Relaxed structures from a DFT study of Hf on Si's site near the interface of monoclinic HfO2(001) on amorphous SiO2

They can include metastable forms and reference structures, such as a clean host or a free molecule. Learned potentials proposed many of the starting structures, and made any amorphous part.

A periodic cell (Hf51O178Si38, charge -1, net moment 1 μB), relaxed in r2SCAN:
267
Lattice="11.4649 0 0 0.1224 11.5557 0 0 0 26.6217" pbc="T T T"
O 3.38 11.282 0.047
O 2.741 8.457 0.095
O 7.862 8.909 0.123
O 10.502 1.852 0.186
O 0.627 4.037 0.285
O 6.201 4.159 0.319
O 9.695 5.324 0.343
O 0.541 9.25 0.529
O 2.835 2.265 0.572
O 7.445 0.221 0.696
O 5.449 7.028 0.652
Hf 5.666 11.412 0.736
Hf 3.589 6.737 0.965
Hf 9.944 9.055 1.021
Hf 7.823 4.492 1.214
Hf 0.804 2.224 1.297
Hf 9.132 0.791 1.441
Hf 4.768 3.182 1.414
Hf 2.381 10.054 1.521
Hf 0.078 5.541 1.64
Hf 6.811 7.972 1.653
O 1.173 0.257 1.771
O 8.329 2.691 1.821
O 3.671 4.883 1.795
O 5.833 9.701 1.882
O 10.584 7.339 1.977
O 5.478 1.437 2.383
O 7.757 6.166 2.412
O 10.123 10.686 2.44
O 3.31 8.341 2.543
O 0.908 3.745 2.683
O 1.698 6.283 2.702
O 8.578 8.67 2.731
O 3.853 10.961 2.744
O 10.823 1.718 2.783
O 6.32 4.016 2.824
O 10.26 5.075 3.195
O 8.151 0.567 3.325
O 3.566 2.854 3.269
O 1.254 9.709 3.262
O 5.866 7.55 3.456
Hf 7.149 2.301 3.716
Hf 2.621 4.607 3.709
Hf 9.473 6.972 3.713
Hf 4.833 9.344 3.739
Hf 0.343 11.534 3.677
Hf 3.971 1.036 4.046
Hf 1.777 7.915 4.121
Hf 8.66 10.302 4.128
Hf 10.87 3.324 4.214
Hf 6.317 5.673 4.173
O 1.935 0.788 4.404
O 8.858 3.026 4.526
O 4.326 5.385 4.477
O 11.226 7.532 4.537
O 6.645 10.023 4.452
O 5.871 1.306 5.045
O 8.215 5.925 5.101
O 3.647 8.239 5.143
O 10.553 10.545 5.063
O 1.332 3.629 5.163
O 4.362 10.718 5.334
O 11.155 1.467 5.364
O 6.599 3.774 5.384
O 2.056 6.074 5.37
O 8.954 8.38 5.367
O 3.602 2.003 5.928
O 1.362 8.954 5.9
O 10.495 4.389 5.97
O 5.953 6.584 6.045
O 8.277 11.269 5.958
Hf 1.598 1.73 6.318
Hf 10.85 8.611 6.346
Hf 6.266 10.956 6.311
Hf 8.471 4.034 6.373
Hf 3.927 6.346 6.375
Hf 9.897 0.418 6.747
Hf 5.325 2.739 6.737
Hf 3.104 9.639 6.748
Hf 0.78 5.057 6.809
Hf 7.695 7.34 6.8
O 2.128 11.422 7.034
O 8.956 2.221 7.134
O 4.348 4.517 7.118
O 6.708 9.116 7.087
O 11.32 6.854 7.222
O 6.208 1.03 7.668
O 1.654 3.338 7.736
O 10.88 10.255 7.654
O 8.579 5.641 7.768
O 4.005 7.943 7.757
O 4.772 10.506 7.927
O 0.107 1.276 7.962
O 7.004 3.616 7.983
O 2.442 5.913 8.024
O 9.348 8.182 8.028
O 2.002 9.282 8.501
O 8.855 0.09 8.562
O 4.285 2.434 8.551
O 11.178 4.72 8.629
O 6.667 7.044 8.667
Hf 5.665 8.801 8.948
Hf 1.085 11.1 8.891
Hf 7.897 1.868 8.97
Hf 3.324 4.205 8.986
Hf 10.225 6.506 9.083
Hf 4.71 0.594 9.301
Hf 0.173 2.896 9.394
Hf 7.113 5.204 9.441
Hf 9.388 9.815 9.373
Hf 2.494 7.542 9.462
O 2.704 0.235 9.664
O 7.397 9.53 9.715
O 9.644 2.533 9.791
O 5.069 4.943 9.823
O 0.526 7.103 9.918
O 11.274 10.111 10.218
O 6.585 0.774 10.253
O 2.054 3.157 10.317
O 8.968 5.42 10.429
O 4.423 7.729 10.389
O 7.232 3.391 10.51
O 5.139 10.21 10.518
O 0.453 0.983 10.555
O 2.803 5.596 10.64
O 9.695 7.931 10.724
O 4.338 1.582 11.08
O 2.114 8.824 11.111
O 8.985 10.921 11.157
O 11.264 3.823 11.275
Hf 2.334 1.193 11.527
O 6.698 6.111 11.511
Hf 9.159 3.526 11.583
Hf 4.706 5.891 11.628
Hf 7.07 10.431 11.618
Hf 0.119 8.236 11.716
Hf 6.209 2.157 11.801
Hf 3.863 9.444 11.904
Hf 10.761 11.519 11.856
Hf 1.546 4.557 12.046
Hf 8.427 6.973 12.338
O 7.531 8.713 12.35
O 3.034 11.12 12.354
O 5.028 3.845 12.466
O 1.456 6.871 12.589
O 11.027 9.817 12.732
O 7.247 0.589 12.941
O 9.674 1.62 12.859
O 2.559 2.86 12.852
O 4.008 7.697 13.015
O 7.59 3.036 13.136
O 9.331 4.894 13.082
O 5.466 10.467 13.105
O 0.725 0.652 13.15
O 10.48 7.032 13.157
O 3.282 5.377 13.279
Si 4.033 3.07 13.514
O 4.812 1.568 13.607
Si 2.715 6.868 13.598
Si 8.267 1.661 13.68
O 0.472 4.753 13.674
Si 10.564 5.538 13.922
Si 5.056 0.026 14.245
O 8.078 6.904 14.338
O 1.613 9.822 14.28
Si 0.852 11.292 14.468
O 3.918 3.501 15.027
O 2.295 7.394 15.082
O 3.936 11.026 15.086
O 10.801 11.049 15.05
O 8.223 1.637 15.313
O 6.133 0.227 15.426
O 10.387 5.37 15.537
Si 1.607 8.792 15.544
O 8.961 9.132 15.476
O 1.533 0.409 15.729
Si 8.235 7.68 15.716
O 11.518 8.664 15.962
Si 10.337 9.793 15.974
Si 6.895 1.377 16.249
Si 2.913 11.111 16.312
O 6.009 2.739 16.441
O 6.777 7.891 16.371
Si 4.613 3.579 16.461
O 2.447 9.589 16.699
O 4.774 5.16 16.752
O 9.053 6.955 16.954
Si 10.256 5.883 17.059
O 3.522 2.975 17.483
O 0.179 6.571 17.544
O 10.159 10.345 17.47
O 3.416 0.317 17.583
O 4.593 7.71 17.644
O 7.193 0.795 17.731
Si 6.103 8.324 17.753
Si 4.219 6.149 17.912
O 6.312 9.912 17.879
O 2.642 6 18.137
O 9.994 4.753 18.242
Si 3.066 1.706 18.351
O 1.487 1.737 18.669
Si 7.014 11.094 18.731
Si 1.215 6.393 18.762
Si 10.04 10.614 19.042
O 6.704 7.683 19.134
O 5.012 5.654 19.234
O 10.721 0.41 19.406
O 8.451 10.703 19.396
O 1.347 7.754 19.609
O 3.956 1.766 19.682
Si 10.702 4.433 19.698
O 0.656 5.221 19.727
Si 0.364 1.506 19.818
O 10.758 9.416 19.87
O 5.919 11.394 19.883
O 10.999 2.875 19.967
Si 6.182 6.437 20.018
O 7.412 5.456 20.321
O 1.825 10.172 20.438
Si 0.732 8.961 20.464
Si 4.808 0.833 20.677
O 9.817 4.914 20.973
O 1.157 1.043 21.177
O 5.502 6.863 21.439
O 5.844 1.786 21.456
O 3.663 0.057 21.568
Si 8.34 5.063 21.588
Si 2.181 11.29 21.575
O 5.24 4.239 22.039
O 0.524 8.534 22.019
O 7.766 3.639 22.179
Si 6.269 3.025 22.382
Si 5.069 5.774 22.551
O 8.244 6.265 22.696
O 1.686 10.655 23.007
O 3.611 5.97 23.15
Si 0.703 9.385 23.384
O 6.117 2.387 23.875
O 5.988 5.924 23.866
O 10.738 9.865 23.938
Si 7.356 6.722 23.996
O 1.971 4.367 24.061
O 7.081 8.294 24.208
O 10.134 0.741 24.391
O 10.441 5.916 24.425
O 11.009 3.107 24.507
Si 3.335 5.084 24.5
O 8.264 10.505 24.546
O 3.558 1.467 24.622
O 1.284 8.437 24.559
Si 9.805 10.813 24.844
Si 4.89 2.395 24.913
O 4.37 3.913 24.919
Hf 0.406 4.76 25.074
Si 11.049 1.721 25.254
Si 7.236 9.501 25.303
O 8.003 6.198 25.39
O 1.122 1.2 25.667
Si 9.586 6.401 25.691
O 5.893 10.277 25.708
O 3.221 6.007 25.787
Si 2.748 1.112 25.988
O 10.018 7.905 25.989
Si 1.231 8.143 26.145
O 5.277 1.814 26.392
O 0.818 6.597 26.512
O 9.975 10.795 26.465

A periodic cell (Hf51O178Si38), relaxed in r2SCAN:
267
Lattice="11.4649 0 0 0.1224 11.5557 0 0 0 26.6217" pbc="T T T"
O 10.409 1.869 0.022
O 2.844 8.658 0.047
O 3.395 11.337 0.05
O 7.895 8.843 0.084
O 0.498 4.038 0.202
O 1.164 6.746 0.212
O 6.11 4.191 0.274
O 9.634 5.265 0.438
O 2.765 2.307 0.5
O 0.545 9.318 0.489
O 7.414 0.268 0.603
O 5.365 7.058 0.693
Hf 5.638 11.432 0.701
Hf 3.453 6.768 0.913
Hf 9.957 9.007 0.981
Hf 0.739 2.356 1.169
Hf 7.74 4.489 1.194
Hf 9.108 0.796 1.364
Hf 4.7 3.208 1.385
Hf 0.131 5.492 1.516
Hf 2.365 10.124 1.516
Hf 6.768 7.968 1.633
O 1.139 0.297 1.729
O 3.595 4.903 1.742
O 8.263 2.683 1.781
O 10.574 7.327 1.946
O 5.842 9.734 1.866
O 5.448 1.444 2.337
O 7.714 6.161 2.406
O 10.096 10.683 2.373
O 3.264 8.354 2.532
O 10.76 1.763 2.697
O 0.926 3.745 2.658
O 8.573 8.661 2.704
O 3.845 10.976 2.739
O 6.279 4.021 2.801
O 1.677 6.266 2.792
O 3.563 2.872 3.248
O 10.281 5.079 3.179
O 8.113 0.551 3.258
O 1.228 9.738 3.256
O 5.856 7.57 3.458
Hf 0.198 0.019 3.591
Hf 7.131 2.291 3.662
Hf 2.595 4.625 3.706
Hf 9.49 6.947 3.657
Hf 4.811 9.347 3.713
Hf 3.951 1.055 4.012
Hf 10.848 3.345 4.147
Hf 6.301 5.685 4.148
Hf 1.757 7.927 4.088
Hf 8.648 10.296 4.069
O 1.917 0.801 4.385
O 6.631 10.016 4.444
O 8.832 3.028 4.496
O 4.314 5.393 4.477
O 11.209 7.549 4.529
O 5.847 1.309 5.017
O 10.528 10.554 5.016
O 1.303 3.635 5.149
O 8.201 5.92 5.087
O 3.632 8.241 5.134
O 11.132 1.47 5.32
O 4.348 10.718 5.326
O 6.578 3.779 5.376
O 2.047 6.075 5.407
O 8.936 8.379 5.362
O 3.581 2.026 5.911
O 10.478 4.394 5.946
O 1.348 8.958 5.901
O 8.26 11.299 5.908
O 5.947 6.601 6.038
Hf 1.574 1.734 6.272
Hf 8.463 4.052 6.324
Hf 10.839 8.612 6.312
Hf 6.262 10.955 6.271
Hf 3.919 6.353 6.36
Hf 9.891 0.407 6.677
Hf 5.303 2.743 6.7
Hf 3.088 9.643 6.718
Hf 0.762 5.053 6.781
Hf 7.694 7.343 6.765
O 2.117 11.432 7.026
O 8.96 2.233 7.122
O 4.351 4.528 7.137
O 6.714 9.125 7.101
O 11.299 6.851 7.224
O 6.2 1.044 7.646
O 10.866 10.271 7.623
O 1.643 3.342 7.729
O 8.563 5.651 7.759
O 3.993 7.952 7.756
O 0.084 1.285 7.942
O 4.768 10.515 7.919
O 7.006 3.624 7.987
O 2.431 5.913 8.041
O 9.339 8.186 8.04
O 8.809 0.071 8.506
O 4.276 2.428 8.546
O 1.991 9.287 8.498
O 11.136 4.697 8.621
O 6.649 7.024 8.677
Hf 7.904 1.868 8.887
Hf 5.657 8.8 8.927
Hf 1.074 11.102 8.858
Hf 3.309 4.201 8.971
Hf 10.222 6.507 9.059
Hf 4.697 0.587 9.269
Hf 9.366 9.834 9.337
Hf 0.154 2.884 9.366
Hf 7.094 5.198 9.416
Hf 2.482 7.547 9.439
O 2.696 0.238 9.661
O 7.386 9.505 9.743
O 9.627 2.428 9.875
O 5.09 4.891 9.863
O 0.516 7.097 9.918
O 6.585 0.825 10.244
O 11.241 10.114 10.192
O 2.012 3.163 10.311
O 8.95 5.367 10.403
O 4.415 7.724 10.391
O 0.451 0.979 10.543
O 7.319 3.286 10.527
O 5.13 10.22 10.509
O 2.816 5.586 10.641
O 9.681 7.884 10.765
O 4.31 1.599 11.072
O 2.094 8.833 11.107
O 8.958 10.946 11.135
O 11.243 3.872 11.266
Hf 2.308 1.195 11.516
Hf 9.205 3.629 11.582
Hf 4.707 5.915 11.623
O 6.712 6.124 11.552
Hf 7.055 10.437 11.602
Hf 0.108 8.232 11.714
Hf 6.124 2.182 11.778
Hf 10.744 11.521 11.822
Hf 3.838 9.456 11.889
Hf 1.544 4.58 12.035
Hf 8.422 7.025 12.397
O 7.544 8.756 12.42
O 3.014 11.133 12.364
O 5 3.84 12.487
O 1.458 6.862 12.575
O 11.008 9.825 12.713
O 9.635 1.636 12.799
O 2.527 2.874 12.845
O 7.197 0.655 12.88
O 7.601 3.063 13.038
O 3.99 7.725 13.023
O 9.358 4.911 13.125
O 5.449 10.488 13.091
O 0.686 0.648 13.152
O 10.499 7.051 13.222
O 3.292 5.388 13.282
Si 3.986 3.086 13.533
O 4.771 1.584 13.612
Si 8.242 1.695 13.634
Si 2.709 6.876 13.597
O 0.488 4.765 13.693
Si 10.592 5.555 13.976
Si 5.025 0.036 14.233
O 1.583 9.803 14.288
O 8.149 6.926 14.418
Si 0.824 11.278 14.463
O 3.854 3.495 15.052
O 2.274 7.381 15.086
O 3.924 11.035 15.097
O 10.783 11.023 15.065
O 8.19 1.681 15.265
O 6.128 0.235 15.394
O 10.42 5.329 15.606
Si 1.601 8.783 15.557
O 1.509 0.394 15.729
O 8.958 9.149 15.655
Si 8.29 7.663 15.818
O 11.525 8.651 16.033
Si 10.365 9.809 16.056
Si 6.876 1.39 16.217
Si 2.895 11.11 16.317
O 5.98 2.744 16.424
Si 4.579 3.576 16.472
O 6.821 7.789 16.467
O 2.459 9.578 16.7
O 4.727 5.158 16.767
O 9.146 6.939 17.047
Si 10.332 5.853 17.127
O 3.521 2.968 17.527
O 10.29 10.428 17.54
O 3.385 0.312 17.601
O 0.315 6.433 17.584
O 7.193 0.806 17.696
O 4.64 7.69 17.759
Si 6.152 8.312 17.818
O 6.361 9.902 17.865
Si 4.309 6.115 18.001
Si 3.077 1.693 18.39
O 10.045 4.782 18.418
O 2.759 5.951 18.399
O 1.499 1.754 18.745
Si 7.034 11.108 18.708
Si 1.297 6.41 18.858
Si 10.071 10.68 19.102
O 5.251 5.584 19.21
O 6.798 7.724 19.204
O 8.473 10.753 19.388
O 10.711 0.494 19.524
O 1.347 7.84 19.571
O 3.97 1.741 19.721
Si 10.781 4.465 19.836
Si 0.423 1.511 19.927
O 0.674 5.341 19.944
O 5.93 11.384 19.857
Si 6.34 6.429 20.043
O 10.765 9.486 19.958
O 11.138 2.937 20.181
O 7.651 5.51 20.328
Si 0.752 9.005 20.496
O 1.84 10.214 20.473
Si 4.841 0.802 20.699
O 1.223 1.061 21.28
O 9.988 4.851 21.316
O 5.898 1.734 21.483
O 5.622 6.803 21.453
O 3.714 0.028 21.609
Si 8.358 5.056 21.695
Si 2.232 11.278 21.651
O 5.265 4.215 21.923
O 0.589 8.484 22.028
O 7.777 3.619 22.201
Si 6.251 3.012 22.382
Si 5.074 5.715 22.526
O 8.26 6.236 22.793
O 3.577 5.932 23
O 1.718 10.61 23.051
Hf 11.365 4.556 23.307
Si 0.733 9.331 23.417
O 6.024 2.499 23.895
O 5.974 5.787 23.864
O 10.744 9.79 23.91
O 1.638 4.795 23.954
O 11.058 2.89 24.112
Si 7.3 6.646 24.085
O 10.097 0.659 24.303
O 6.978 8.2 24.257
Si 3.138 5.213 24.423
O 10.386 5.65 24.455
O 8.251 10.381 24.463
O 3.496 1.418 24.56
O 1.295 8.365 24.573
O 4.018 3.886 24.746
Si 9.777 10.739 24.791
Si 4.741 2.451 24.874
Si 11.027 1.654 25.147
Si 7.213 9.449 25.299
O 8.015 6.107 25.43
O 1.084 1.165 25.583
O 3.337 6.174 25.643
O 5.894 10.253 25.7
Si 9.616 6.244 25.758
Si 2.705 1.117 25.958
O 10.126 7.733 25.97
Si 1.338 8.216 26.189
O 5.173 1.878 26.342
O 9.933 10.748 26.402

A periodic cell (Hf51O178Si38, charge -2), relaxed in r2SCAN:
267
Lattice="11.4649 0 0 0.1224 11.5557 0 0 0 26.6217" pbc="T T T"
O 10.442 1.796 0.064
O 2.872 8.667 0.096
O 7.874 8.817 0.086
O 3.417 11.371 0.057
O 0.412 4.027 0.234
O 1.176 6.747 0.192
O 6.252 4.182 0.332
O 9.635 5.351 0.38
O 2.818 2.339 0.542
O 0.582 9.325 0.524
O 7.448 0.21 0.685
Hf 5.662 11.414 0.742
O 5.374 7.016 0.843
Hf 3.449 6.782 1.024
Hf 9.982 9.012 1.006
Hf 0.767 2.357 1.181
Hf 7.863 4.497 1.247
Hf 9.141 0.784 1.402
Hf 4.788 3.227 1.403
Hf 0.134 5.513 1.512
Hf 2.395 10.151 1.532
Hf 6.806 7.964 1.661
O 1.163 0.307 1.752
O 8.322 2.673 1.822
O 3.635 4.881 1.763
O 5.861 9.713 1.896
O 10.611 7.336 1.979
O 5.501 1.46 2.383
O 10.139 10.696 2.416
O 7.76 6.174 2.451
O 3.297 8.391 2.578
O 10.806 1.779 2.723
O 0.962 3.773 2.663
O 8.607 8.677 2.723
O 3.896 11.005 2.735
O 6.325 4.03 2.838
O 1.743 6.294 2.762
O 10.282 5.076 3.16
O 8.167 0.568 3.318
O 3.619 2.888 3.28
O 1.266 9.758 3.284
O 5.923 7.599 3.53
Hf 0.227 0.032 3.618
Hf 7.163 2.299 3.695
Hf 2.629 4.626 3.706
Hf 9.511 6.961 3.676
Hf 4.849 9.358 3.737
Hf 3.991 1.069 4.032
Hf 1.786 7.941 4.109
Hf 8.683 10.304 4.1
Hf 10.88 3.357 4.157
Hf 6.332 5.694 4.17
O 1.952 0.819 4.394
O 8.866 3.05 4.515
O 4.339 5.424 4.474
O 11.239 7.552 4.542
O 6.661 10.061 4.452
O 10.565 10.563 5.047
O 5.881 1.319 5.052
O 8.232 5.929 5.113
O 1.332 3.642 5.155
O 3.661 8.248 5.157
O 11.159 1.482 5.332
O 4.371 10.729 5.334
O 6.607 3.787 5.394
O 2.065 6.084 5.399
O 8.959 8.39 5.362
O 3.61 2.025 5.933
O 1.373 8.959 5.919
O 10.506 4.409 5.952
O 8.291 11.284 5.952
O 5.968 6.575 6.071
Hf 1.603 1.747 6.284
Hf 8.488 4.062 6.346
Hf 10.856 8.623 6.324
Hf 6.285 10.968 6.29
Hf 3.937 6.361 6.367
Hf 9.919 0.422 6.705
Hf 5.334 2.754 6.722
Hf 3.113 9.654 6.731
Hf 0.785 5.067 6.79
Hf 7.712 7.349 6.779
O 2.131 11.439 7.027
O 8.976 2.238 7.125
O 4.349 4.526 7.126
O 6.708 9.12 7.084
O 11.313 6.859 7.222
O 10.892 10.273 7.644
O 6.221 1.046 7.667
O 1.66 3.354 7.732
O 8.584 5.658 7.775
O 4.011 7.959 7.764
O 0.108 1.296 7.948
O 4.782 10.526 7.925
O 7.013 3.633 7.989
O 2.445 5.927 8.033
O 9.348 8.203 8.023
O 8.859 0.098 8.537
O 2.019 9.305 8.506
O 4.298 2.439 8.557
O 11.161 4.715 8.629
O 6.679 7.046 8.685
Hf 7.914 1.883 8.904
Hf 5.676 8.805 8.93
Hf 1.093 11.115 8.866
Hf 3.326 4.212 8.974
Hf 10.232 6.522 9.06
Hf 4.718 0.598 9.282
Hf 9.39 9.834 9.344
Hf 0.171 2.9 9.378
Hf 7.126 5.208 9.443
Hf 2.501 7.556 9.442
O 2.714 0.254 9.66
O 7.399 9.554 9.706
O 5.093 4.919 9.844
O 9.64 2.469 9.856
O 0.531 7.129 9.906
O 11.27 10.126 10.205
O 6.603 0.824 10.254
O 2.045 3.165 10.313
O 8.998 5.4 10.438
O 4.429 7.742 10.392
O 0.464 0.989 10.542
O 7.303 3.311 10.528
O 5.143 10.231 10.511
O 2.815 5.613 10.631
O 9.695 7.938 10.726
O 4.33 1.602 11.081
O 2.113 8.849 11.106
O 8.975 10.945 11.143
O 11.262 3.845 11.277
Hf 2.323 1.206 11.518
O 6.721 6.098 11.517
Hf 9.21 3.611 11.587
Hf 4.711 5.91 11.614
Hf 7.064 10.449 11.595
Hf 0.121 8.259 11.697
Hf 6.151 2.18 11.794
Hf 10.755 11.536 11.822
Hf 3.858 9.461 11.891
Hf 1.563 4.581 12.025
Hf 8.426 7.003 12.333
O 7.52 8.734 12.341
O 3.031 11.14 12.361
O 5.02 3.842 12.499
O 1.46 6.895 12.574
O 11.017 9.843 12.719
O 9.644 1.637 12.818
O 2.544 2.87 12.848
O 7.218 0.64 12.9
O 4.005 7.727 13.018
O 0.692 0.662 13.148
O 7.6 3.061 13.082
O 9.362 4.919 13.103
O 5.462 10.48 13.099
O 10.482 7.069 13.166
O 3.289 5.397 13.274
Si 4.003 3.076 13.531
O 4.782 1.573 13.62
Si 2.716 6.887 13.585
Si 8.249 1.69 13.656
O 0.498 4.789 13.672
Si 10.599 5.581 13.926
Si 5.026 0.025 14.241
O 8.045 6.921 14.33
O 1.595 9.826 14.269
Si 0.817 11.288 14.454
O 3.86 3.483 15.048
O 2.291 7.401 15.074
O 3.922 11.014 15.098
O 10.776 11.033 15.064
O 8.192 1.661 15.29
O 6.124 0.225 15.405
O 10.402 5.404 15.533
Si 1.586 8.791 15.526
O 8.924 9.121 15.521
O 1.508 0.417 15.707
Si 8.183 7.67 15.725
O 11.493 8.632 15.915
Si 10.321 9.767 15.981
Si 6.873 1.375 16.236
Si 2.877 11.117 16.305
O 5.976 2.731 16.435
O 6.723 7.874 16.38
Si 4.579 3.573 16.471
O 4.743 5.159 16.736
O 2.397 9.598 16.694
O 8.968 6.905 16.956
Si 10.204 5.874 17.058
O 3.507 2.977 17.517
O 10.196 10.288 17.494
O 3.378 0.322 17.578
O 0.07 6.632 17.584
O 4.516 7.716 17.596
O 7.177 0.78 17.713
Si 6.029 8.319 17.75
Si 4.132 6.156 17.862
O 6.276 9.904 17.86
O 2.547 6.006 18.022
O 9.969 4.698 18.192
Si 3.04 1.7 18.372
O 1.461 1.731 18.69
Si 1.158 6.384 18.74
Si 6.994 11.076 18.716
Si 10.035 10.568 19.061
O 4.862 5.668 19.218
O 6.558 7.689 19.165
O 10.709 0.368 19.422
O 8.434 10.669 19.368
O 1.342 7.721 19.614
O 3.938 1.736 19.697
Si 10.663 4.398 19.666
O 0.621 5.177 19.669
Si 0.334 1.484 19.836
O 10.734 9.374 19.916
O 5.903 11.376 19.871
O 10.936 2.838 19.953
Si 6.028 6.426 20.03
O 7.27 5.44 20.273
O 1.793 10.141 20.444
Si 0.722 8.913 20.489
Si 4.783 0.792 20.69
O 9.712 4.921 20.877
O 1.134 1.016 21.189
O 5.819 1.724 21.491
Si 8.239 5.06 21.511
O 5.34 6.802 21.456
O 3.634 0.008 21.564
Si 2.146 11.254 21.589
O 5.178 4.178 22.015
O 0.566 8.452 22.037
O 7.717 3.625 22.119
Si 6.232 2.998 22.377
Si 4.96 5.69 22.578
O 8.178 6.264 22.614
O 1.644 10.616 23.012
O 3.497 5.786 23.192
Si 0.71 9.307 23.41
Hf 0.244 4.539 23.752
O 5.955 5.869 23.832
O 6.12 2.419 23.89
O 10.708 9.693 23.931
Si 7.321 6.687 23.956
O 10.931 2.866 24.191
O 6.994 8.246 24.195
O 10.19 0.567 24.325
O 10.484 5.88 24.381
O 8.251 10.409 24.509
O 3.579 1.513 24.614
O 1.938 4.333 24.575
O 1.345 8.412 24.593
Si 3.325 5.101 24.689
Si 9.796 10.686 24.821
Si 4.908 2.425 24.949
O 4.405 3.941 25.045
Si 11.039 1.624 25.169
O 8.064 6.169 25.29
Si 7.211 9.44 25.299
O 1.132 1.217 25.617
Si 9.645 6.324 25.669
O 5.899 10.251 25.727
O 3.469 6.229 25.765
Si 2.751 1.175 25.979
O 10.129 7.807 26.013
Si 1.374 8.234 26.204
O 5.303 1.824 26.41
O 9.944 10.72 26.435
